## InGaZnO4 in the amorphous phase, In atom (neighbours O at 2.07, 2.11, 2.25, 2.26, 2.27 and 2.29 Å; nearest metal Zn at 3.09 Å; 3.21 Å from the defect) at interstitial H (charge +1; as a hydroxyl; nearest metals Zn at 2.5 Å, In at 2.6 Å, Ga at 3.0 Å, In at 3.0 Å and In at 3.2 Å)
HSE06 on r2SCAN geometries results
remark: such values missed their lab check, which had only other elements; a learned potential made the glass; includes a lasting rearrangement of the glass
C_Q(¹¹⁵In): -249 MHz
electric field gradient asymmetry parameter: 0.67

## In2O3 in the amorphous phase, In atom (bonded to 5 O and 1 H; to 5 O without the defect; 1.87 Å from the defect) at interstitial H (charge -1; as H on metal; nearest metals In at 1.9 Å, In at 1.9 Å, In at 2.7 Å, In at 2.7 Å and In at 3.4 Å)
LAK on r2SCAN geometries results
remark: such values missed their lab check, which had only other elements; a learned potential made the glass; usually not the lowest form at this charge; includes a lasting rearrangement of the glass
C_Q(¹¹⁵In): 151 MHz

## amorphous In-Ga-Zn-O (In:Ga:Zn = 10:1:1), In atom (with a share of the trapped electrons; neighbours O at 2.12, 2.13, 2.15 and 2.35 Å; nearest metal Zn at 3.00 Å; 2.68 Å from the defect) at interstitial H (charge -1; as a hydroxyl; nearest metals In at 2.6 Å, In at 2.7 Å, In at 2.7 Å, In at 2.8 Å and In at 2.9 Å)
HSE06 on r2SCAN geometries results
remark: such values missed their lab check, which had only other elements; a learned potential made the glass; it may ionize in a larger cell; metals trap two of the electrons, and in HSE06 such forms are almost never as stable as charge +1
C_Q(¹¹⁵In): 150 MHz
electric field gradient asymmetry parameter: 0.45

## amorphous In-Ga-Zn-O (In:Ga:Zn = 4:1:1), In atom (bonded to 5 O and 1 H; to 6 O without the defect; 1.89 Å from the defect) at an O vacancy holding one H (charge -1; as H on metal; the missing O was bonded to 3 In and 1 Ga; nearest metals In at 1.6 Å, In at 1.7 Å, In at 2.5 Å, In at 3.3 Å and In at 3.4 Å)
LAK on r2SCAN geometries results
remark: such values missed their lab check, which had only other elements; a learned potential made the glass; it may ionize in a larger cell; metals trap two of the electrons, and in HSE06 such forms are almost never as stable as charge +1
C_Q(¹¹⁵In): 122 MHz